DFT results

SrIrO4 (P21/c)
functional: r2SCAN
ΔH_f: -1.6 eV per atom

BaTh2(CN2)2N2 (R-3m)
functional: r2SCAN
ΔH_f: -1.3 eV per atom